Simulation summary

rhombohedral AuAg₃In (R3m, no. 160), +1.5% biaxial strain in the (0001) plane, other dimensions held; SevenNet-l3i5 (machine-learned potential); energy relative to the unstrained cell 4.053 meV/atom; mean in-plane stress, positive in tension 2.140 GPa